First-principles data

## ZnHg<sub>4</sub>Se<sub>4</sub>Te in Imm2, orthorhombic, under biaxial strain of -2% in the (001) plane
GAM results
cell volume per atom: 32.0 Å3/atom

## Cr<sub>4</sub>WV in Pmma, orthorhombic
r2SCAN meta-GGA results
density of states N(E) averaged over approximately E<sub>F</sub> ± 0.4 eV: 1.201 states/eV per atom

## Pt<sub>2</sub>Ni<sub>2</sub>Rh in C2/m, monoclinic
r2SCAN meta-GGA results
density of states N(E) averaged over approximately E<sub>F</sub> ± 0.2 eV: 1.014 states/eV per atom
spin polarisation near the Fermi level: -41.64 %
maximum site-projected spin moment: 0.925 μ_B

## RhCo4Ga5 in P4/mmm, -1% uniaxial strain along [001]
DFT (PBEsol) results
mean lateral strain ε<sub>lat</sub>: 0.380 %

## B-Ta<sub>2</sub>O<sub>5</sub> in C2/c, monoclinic, uniaxial strain ε = -4.5% along [100]
DFT (PBEsol) results
remark: doubtful
direction-averaged hole mass m<sub>h</sub> (harmonic mean): 5.564 m_0

## Y4Ta3NbO16 in C2, on the lattice of Sc4Ta3NbO16
mBJ results
calculated E<sub>gap</sub>: 4.37 eV

## Pd<sub>6</sub>TaMg in P4/mmm, tetragonal
OFR2 results
formation enthalpy: -0.54 eV/atom

## 4H-ZnSe, initially P63mc, polymorph 2
RS-DDH results
calculated E<sub>gap</sub>: 2.53 eV
measured: ZnSe (F-43m): band gap 2.7 eV (p-type)